{"formula": "(11-20) ordered Cd0.5Zn0.5S surface", "sg": "P3m1", "case": "film 4.0 angstroms in thickness", "xc": "HSE06@PBE", "E_vac − E_CBM [eV]": 3.40}
{"formula": "ordered Sc0.25Al0.75N", "sg": "Pm-3m", "xc": "DFT-r2SCAN", "remark": "doubtful: it includes the strain energy of another functional's geometry", "formation energy referenced to the Fm-3m phases of ScN and AlN [meV per atom]": 178.3}
{"formula": "In2Sc2YN5", "sg": "I4mm", "xc": "PET-OMat-S (machine-learned potential)", "remark": "without LO-TO splitting", "top zone-centre optical mode [1/cm]": 595}
{"formula": "Sn2VS6", "sg": "C2/m", "case": "sheet, thickness 1 layer", "xc": "PET-OMat-S (machine-learned potential)", "remark": "doubtful: it includes the strain energy of another functional's geometry", "E_form [eV per atom]": -0.47}
{"formula": "(10-10) hcp Zn surface", "case": "film 6.9 angstroms in thickness", "xc": "PET-OMAD-S (machine-learned potential)", "E_surf [J/m2]": 0.68, "measured": "Zn (P63/mmc): mean surface energy = 0.83 J/m² (at melting point)"}
{"formula": "rutile SnO2", "sg": "P42/mnm", "case": "(001) surface, 6.4 Å film", "xc": "DFT-PBEsol", "computed band gap E_g [eV]": 0.83, "measured": "bulk SnO2 (tetragonal, P42/mnm): band gap = 3.6 eV"}
{"formula": "(100) ThCr2Si2-type Pd2LaAs2 surface", "case": "film 12.7 angstroms in thickness", "xc": "DFT (LDA)", "DOS near E_F (about ±0.2 eV) [states/eV per atom]": 0.391}
{"formula": "(11-20) LuLaO3 surface", "sg": "P3m1", "case": "film 7.5 angstroms in thickness", "xc": "DFT-PBE", "E_surf [J/m2]": 0.93}